Simulation summary

abstraction reaction Cl + Cu(Me-amd) → HCl + Cu(CH₃NC(CH₂)NCH₃) (gas phase), Me-amd: N,N'-dimethylacetamidinate
functional: ωB97X-D3(BJ)
Hirshfeld charge on the Cu in the first product: 0.38 e
Cl-H distance (new bond in the second product): 1.28 Å
Cl-H Mayer bond order (new bond in the second product): 0.99
Hirshfeld charge on the Cl in the second product: -0.13 e